Simulation summary

Within HSE06 ΔSCF on r²SCAN+rVV10 geometries, a surface Al atom (bonded to 3 N and F; 1.8 Å below the adsorbate-free surface's top heavy atom) beside intact adsorbed EtSH on F-covered AlN(0001) (3 F per 4 topmost Al) (coverage 1.00 per nm²) (remark: its lab check passed, but had no case like this; the slab has an unscreened polarization field; the slab's own field lowers the top's lines by roughly 0.55 eV against the substrate's; a bond of the surface opens) is found to have an Al 2p3/2 binding energy shift relative to the substrate peak of 0.88 eV.
A surface Al atom (bonded to 5 O, and to O of the adsorbate; 2.0 Å below the adsorbate-free surface's top heavy atom) beside intact adsorbed Ti(OiPr)4 on a-Al<sub>2</sub>O<sub>3</sub> functionalized with OH at 7.2 groups/nm² (coverage 0.45 per nm²) was studied in PBEsol ΔSCF on r²SCAN+rVV10 geometries (remark: its lab check passed, but had no case like this; one small patch, and a learned potential made the glass; the surface is metastable, as it has a lower form; a bond of the surface opens), where its Al 2p3/2 binding energy shift relative to the substrate peak equals 0.57 eV.